When gaseous Fe(PF3)5 is calculated with ωB97M-V//PBE0-D3(BJ), the spin multiplicity 2S+1 of the electronic ground state is 1. We ran ωB97M-V//ωB97X-D3(BJ) on gaseous Rh(Me-amd)(CO)⁺ (cation of: carbonyl(N,N'-dimethylacetamidinato)rhodium) and found that its lowest-energy spin multiplicity is 2. We ran ωB97M-V//ωB97X-D3(BJ) on gaseous Fe(CO)3(CNMe)⁻ (anion of: tricarbonyl(methyl isocyanide)iron) and found that its lowest-energy spin multiplicity is 2. When gaseous ReO(OMe)⁺ (cation of: methoxooxorhenium) is calculated with ωB97M-V//ωB97X-D3(BJ), the lowest-energy spin multiplicity is 4. When gaseous RhF(CO)2 (name: dicarbonylfluororhodium) is calculated with ωB97M-V//ωB97X-D3(BJ), the lowest-energy spin multiplicity is 1. We ran ωB97M-V//ωB97X-D3(BJ) on gaseous NbF (name: niobium monofluoride) and found that its lowest-energy spin multiplicity is 5. When gaseous CuCl(NH2)⁺ (rearranged, cation of: amidochlorocopper) is calculated with ωB97M-V//ωB97X-D3(BJ), the lowest-energy spin multiplicity is 1. When gaseous ZrCp(NH2)⁻ (anion of: amido(cyclopentadienyl)zirconium) is calculated with ωB97M-V//ωB97X-D3(BJ) (remark: a ground state's spin is unsure), the lowest-energy spin multiplicity is 2. We ran ωB97M-V//PBE0-D3(BJ) on gaseous MnI3 (remark: spin-contaminated) and found that its spin multiplicity 2S+1 of the electronic ground state is 5. We ran ωB97M-V//ωB97X-D3(BJ) on gaseous As(CF3)2⁺ (rearranged, cation of: bis(trifluoromethyl)arsenic) and found that its lowest-energy spin multiplicity is 1. When gaseous InMe(NMe3) (name: methyl(trimethylamine)indium) is calculated with ωB97M-V//ωB97X-D3(BJ), the lowest-energy spin multiplicity is 1. We ran ωB97M-V//ωB97X-D3(BJ) on gaseous RhI2⁺ (rearranged, cation of: rhodium diiodide) and found that its lowest-energy spin multiplicity is 3.